First-principles data

compound; system; method; remark; result
clean 2×1-reconstructed Si(001) surface; band of the scissor of AsH2 bonded to Ge (one mode per cell) at the reacting site after the step AsH3(g) → AsH2* + H* (at neighbouring atoms of two dimers in one row (bare Ge and bare Ge)), A_cell = 2.4 nm²; PBEsol; "not checked against measurements; the product may have lower forms; rough, from few k-points"; sum of the two in-plane components of the infrared intensity per cell 32 km/mol
α-cristobalite SiO2(101) with OSi(CH3)3 and OH surface densities of 2.4 and 2.4 nm⁻², respectively; "band of the bend of OH bonded to Si (mixed with the rock of CH3 bonded to Si; Si-O stretch of OH bonded to Si; 2 modes per cell), A_cell = 1.6 nm²"; r²SCAN+rVV10; "not checked against measurements; one of several forms of this termination; less sure, as it couples to atoms that were held"; infrared band strength per cell for out-of-plane polarisation 29 km/mol